Task: estimate the HSE06 with spin–orbit coupling result for the ZnSe/Hg0.3125Zn0.6875S0.625Se0.375 heterojunction, coherently strained to (001)-oriented GaAs.
Answer: conduction band offset ΔEc (positive if lower in ZnSe) -0.681 eV, valence band offset ΔEv (positive if lower in Hg0.3125Zn0.6875S0.625Se0.375) 0.0895 eV, computed bandgap of ZnSe 2.32 eV and computed bandgap of Hg0.3125Zn0.6875S0.625Se0.375 1.73 eV

Task: estimate the a dielectric-dependent hybrid with spin–orbit coupling result for the KTaO3/NaSbO3 heterojunction, coherently strained to (001)-oriented SrTiO3 (remark: this method failed a lab check: barrier for electrons).
Answer: conduction band offset ΔEc (positive if lower in KTaO3) -1.05 eV